DFT-PBEsol run on Cd2YBiO4Br2 (Pm, monoclinic) finished: E_form = -1.69 eV per atom
DFT-r2SCAN run on Ge3Si (P3m1, trigonal), neutral germanium interstitial (Ge_i), 32-atom supercell, Ge-rich conditions (remark: doubtful: the cell, or its vacuum, may be too small for this result) finished: energy of formation = 3.76 eV